Calculated properties

Within PET-OMat-S+D3(BJ) (machine-learned potential), a phosphorus dopant on a selenium site (site 3 of 6) in HfSn3S2Se6 in #156 (1 out of 18) is found to have an energy of substitution of 2.07 eV.

A niobium dopant on a titanium site (site 1 of 2) in ordered Hf0.25Ti0.75O2 in #65 (1 out of 6) was studied in GGA-PBE, where its energy of substitution equals 1.22 eV.

Within SevenNet-l3i5 (machine-learned potential), an aluminum dopant on a silicon site in zincblende SiC (1 out of 16) is found to have an energy of substitution of 0.64 eV.

A gallium dopant on a tin site in C15b Laves phase MgCu4Sn (1 out of 4) was studied in SevenNet-l3i5 (machine-learned potential), where its energy of substitution equals 0.08 eV.

Within r²SCAN, a silver dopant on a tin site (site 2 of 2) in Cu2Cd3Sn3O8 in #5 (1 out of 6) is found to have an energy of substitution of 1.00 eV.

Within r2SCAN+rVV10, an arsenic dopant on a germanium site in ordered Sn0.625Ge0.375 in #215 (1 out of 12) (remark: doubtful) is found to have an energy of substitution of 0.15 eV.

A phosphorus dopant on a sulfur site (next to 2 Cd and 2 Hg) in ordered Cd0.75Hg0.25S0.5Se0.5 in #25 (1 out of 8) was studied in r²SCAN, where its energy of substitution equals 1.94 eV.

An indium dopant on a germanium site in a sheet of GeGaSbTe4 (1 out of 4) was studied in GGA-PBEsol, where its energy of substitution equals -0.52 eV.

Within PBE+D3(BJ), an arsenic dopant on a tellurium site (next to 3 W) in ordered W0.5Mo0.5STe in #156 (1 out of 8) is found to have an energy of substitution of 0.44 eV.

Si substituting for Sb (site 3 of 3) in Al6PAs2Sb3 in P3m1 (1 in 12) was studied in r2SCAN+D4 (remark: doubtful: it includes the strain energy of another functional's geometry), where its energy of substitution equals 0.86 eV.

Within GGA-PBE, a silver dopant on a zinc site (site 5 of 5) in Mg2Zn5O7 in #160 (1 out of 15) is found to have an energy of substitution of 3.75 eV.

Within PET-OMat-S (machine-learned potential), a copper dopant on a zinc site (site 2 of 6) in Zn6S5Te in #156 (1 out of 18) is found to have an energy of substitution of 1.09 eV.

Within DFT-LDA, a sulfur dopant on a phosphorus site (next to 1 Al, 2 B and 1 P) in AlBP2 in #12 (1 out of 24) (remark: doubtful: it includes the strain energy of another functional's geometry) is found to have an energy of substitution of 0.66 eV.

Within GGA-PBEsol, a tantalum dopant on a titanium site (site 2 of 2) in CuFeTi2O6 in #146 (1 out of 8) is found to have an energy of substitution of 0.39 eV.

Within MACE-MPA-0+D3(BJ) (machine-learned potential), a carbon dopant on a nitrogen site (site 2 of 6) in ordered In0.5Ga0.5N in #156 (1 out of 18) is found to have an energy of substitution of 2.49 eV.

Within GGA-PBE, a ruthenium dopant on a vanadium site in rutile VO2 in #136 (1 out of 8) (remark: doubtful: it includes the strain energy of another functional's geometry) is found to have an energy of substitution of 4.01 eV.

A cadmium dopant on an indium site (3-fold site) in In2NAs in #160 (1 out of 14) was studied in MACE-MPA-0 (machine-learned potential), where its energy of substitution equals 0.31 eV.

Within PET-OMat-S (machine-learned potential), a hafnium dopant on a scandium site (site 3 of 4) in YSc4InN6 in #8 (1 out of 8) is found to have an energy of substitution of -0.16 eV.

Zr substituting for Ta in ScTaC2 in R-3m (1 in 7) was studied in GGA-PBEsol, where its energy of substitution equals 0.41 eV.

Au substituting for Pd in PdNiZn2 in Pmmm (1 in 8) was studied in GGA-PBEsol (remark: doubtful: it includes the strain energy of another functional's geometry), where its energy of substitution equals 0.76 eV.

An antimony dopant on a magnesium site in MgGaAlO4 in #74 (1 out of 4) was studied in GGA-PBE, where its energy of substitution equals 7.05 eV.

Si substituting for As in Nb2AsP in Imm2 (1 in 9) was studied in GGA-PBE, where its energy of substitution equals 0.76 eV.

A nickel dopant on a gold site in A15 V3Au (1 out of 8) was studied in PET-OMat-S (machine-learned potential), where its energy of substitution equals -0.33 eV.

Within r²SCAN, a bismuth dopant on a silicon site (site 2 of 2) in ordered Ge0.5Si2.5N4 in #82 (1 out of 10) (remark: doubtful: it includes the strain energy of another functional's geometry) is found to have an energy of substitution of 6.39 eV.